{"compound": "Pd5SnGe", "space_group": "P4/mmm", "system": "neutral Pd vacancy (11-fold site), 28-atom cell, from the pure elements", "method": "HSE06", "remark": "doubtful: it includes the strain energy of another functional's geometry", "formation energy [eV]": 1.73}
{"compound": "(110) Y3Te2Se surface", "space_group": "No. 139", "system": "d_slab = 8.9 Å", "method": "r2SCAN", "vacuum work function [eV]": 2.59}
{"compound": "2H-SnS2", "space_group": "P-3m1", "system": "sheet, 2 layers", "method": "PBEsol+D3", "hole conductivity effective mass (directional harmonic mean) [m₀]": 1.136}
{"compound": "cubic Laves phase TiCo2", "system": "Si_Co, site fraction 1/16", "method": "HSE06", "density of electronic states g(E) within roughly 0.4 eV on either side of the Fermi level [states/eV per atom]": 0.839}
{"compound": "Al2InGaP3Sb", "space_group": "No. 38", "method": "SevenNet-0 (machine-learned potential)", "ΔEf [eV per atom]": -0.37}
{"compound": "NiAu3", "space_group": "P4/mmm", "system": "Cu substituting for Au (next to 12 Au), 1 in 24", "method": "r2SCAN", "ΔE_sub [eV]": 0.03}
{"compound": "Co3Pt5", "space_group": "Cmmm", "system": "neutral Co vacancy (next to 4 Co and 8 Pt), 32-atom cell, Co-rich", "method": "PBEsol", "formation energy [eV]": 1.56}
{"compound": "Cs2LiBi", "space_group": "Cmcm", "system": "neutral Bi vacancy, 32-atom cell", "method": "LDA", "remark": "doubtful", "net spin magnetic moment per cell [μB]": 0.000, "maximum local spin moment [μB]": 0.000}